Q: What does transition-state theory on rev-vdW-DF2//r²SCAN+rVV10 give for the reaction O-H* + Hf(NMe2)4 → O-Hf(NMe2)3* + HNMe2 (Hf(NMe2)4 = tetrakis(dimethylamido)hafnium) at a full inhibitor layer of HCOOH (bound by HCOOH + OH* → CHO2* + H2O; 6.7 per nm²), less one molecule per cell, on OH-terminated amorphous HfO2 (6.7 OH nm⁻²) (supercell area 1.19 nm², p_gas = 10 Pa) (remark: not checked against measurements; a lower path may exist; an unconfirmed saddle; one patch of a glass that a learned potential made; other bonds change too; the inhibitors move aside, over an unknown barrier; with estimated vibrations)?
A: The Arrhenius activation energy of the reaction from the adsorbed state (250 °C) is 0.25 eV, the log10 of the rate constant of the reaction from the adsorbed state in s⁻¹ (250 °C) is 10.7, the log10 of the reverse rate constant in s⁻¹ (250 °C) is 12.3 and the log10 of the reaction probability per collision (250 °C) is -4.2.